formula, system, method, remark, total spin magnetization in charge state +2 [Bohr magnetons], nearest C–C spacing across the vacancy for q = +2 [Å]
near-interface V_Si at SiO2/4H-SiC(1-100), "3.8 Å past interface 2 into 4H-SiC, position bonded to 4 carbon atoms", HSE, one site in one model; the defect moves or rebonds away from this site, 0.00, 1.51